{"compound": "monoclinic C₁₁H₇ClFN₃O", "space_group": "Cc, #9", "method": "r2SCAN+rVV10", "nearest neighbours (H–N) [Å]": 1.02, "nearest neighbours (C–H) [Å]": 1.08, "nearest neighbours (C–O) [Å]": 1.23, "nearest neighbours (C–N) [Å]": 1.33, "nearest neighbours (C–F) [Å]": 1.35, "nearest neighbours (C–C) [Å]": 1.38}
{"compound": "tetragonal MgRh₅Ga₄", "space_group": "P4/mmm, #123", "method": "r²SCAN", "reflectance (450 nm) [%]": 48, "reflectance (550 nm) [%]": 50, "reflectance (633 nm) [%]": 49, "reflectance (650 nm) [%]": 49}